[r2SCAN+rVV10//rev-vdW-DF2] bond scission of adsorbed CH3C(CH2)NH2 that gives CH3C(CH)NH2* and H* on platinum (111) (remark: the same calculation in rev-vdW-DF2 missed its lab check): activation energy (E_a) relative to the adsorbed reactant state = 0.84 eV, transition-state energy referenced to the vapour-phase reactant = -1.59 eV
[DD-r2SCAN] monoclinic hafnium oxide in P21/c, W dopant on a Hf site adjacent to a vacancy on the Hf sublattice (WHf–VHf), spin magnetic moments of 1 and 0 μB in charge states -1 and -2, respectively (remark: one charge is never the lowest (negative U); such values missed their lab check): FWHM at 0 K of the luminescence from electron capture by a centre of charge -1 = 0.59 eV
[harmonic transition-state theory on rev-vdW-DF2] reaction Ru(CH2CHCHCH2)(PhEt)* + O* → Ru(CH2CHCHCH2)* + cyclo[C(CH2CH3)(O)CHCHCHCHCH]* on Ru(0001), PhEt: ethylbenzene (remark: this method missed its lab check on barriers; the saddle is only one stage's, and another may be higher; a lower path, on which other bonds change too, may exist; the barrier may be far too high, as the path may not begin at the reactant's lowest pose; the path may not begin at the reactant's pose; DFT didn't follow the whole path): log10 of the backward rate constant in site⁻¹ s⁻¹ at 300 °C and unit coverages = 0.0
[LDA] perovskite cell of 8 CaTiO3 units with 7 of its titanium atoms replaced by hafnium, one special quasirandom structure relaxed to zero stress, space group P-1, pseudocubic a ≤ b ≤ c (remark: the same calculation in r2SCAN+rVV10 missed its lab check): c-axis soft-mode frequency = 188 cm^-1, soft-mode fraction of the ionic dielectric constant along b = 0.10, soft-mode fraction of the ionic dielectric constant along c = 0.09
[HSE06] GaP (gallium phosphide), S dopant on a P site adjacent to a S dopant on a P site (SP–SP), charge +1, spin 1/2, about C2v symmetry, nucleus: P with 4 Ga at 2.36 Å, 5.97 Å from the atom with the most spin, mean of 4 alike (remark: this charge is never the stable one): local spin population from Voronoi analysis = 0.009 electrons, s contribution to the site's PAW-sphere spin magnetisation = 0.002 electrons, p contribution to the site's PAW-sphere spin magnetisation = 0.003 electrons
[r2SCAN] a-InZnO (In:Zn = 1:3), In atom (bonded to 5 O; 3.95 Å from the defect) at interstitial H (charge -1; as H on metal; nearest metals Zn at 1.7 Å, In at 1.9 Å, Zn at 2.2 Å, In at 2.5 Å and Zn at 2.9 Å) (remark: not checked against measurements; a learned potential made the glass; usually not the lowest form at this charge; without the cell's charged background, about 0.2 eV higher per unit of positive charge; with the core hole its sign may differ): ΔE_B(In 1s, initial state) with respect to the pristine-film In average = -0.07 eV, change in the atom's initial-state In 1s binding energy on introducing the defect = -0.05 eV
[r2SCAN] cubic PtAl2 (platinum dialuminide) in Fm-3m, CaF2 structure, [111] tensile test at a constant negative hydrostatic pressure of magnitude 2 GPa, other stresses relaxed, stress and strain zeroed at that pressure (remark: past the first instability in r2SCAN): true stress at 32.5% tensile strain = 16.6 GPa, true stress at 35% tensile strain = 16.1 GPa
[PBEsol ΔSCF on r2SCAN+rVV10 geometries] pristine iridium (111) substrate, N atom (in C4H12N2Ti; bonded to 2 C and Ti, and to Ir of the surface) of the adsorbed product of the step Ti(NMe2)3* → Ti(NMe2)2* + NMe2* (earlier: Ti(NMe2)4 dissociates at its bond to NMe2), 0.98 nm⁻² coverage (remark: its lab check passed, but had no case like this; the product may have lower forms): binding energy of the N 1s photoemission line (zero at the Fermi level, calibrated using one measured line) = 398.68 eV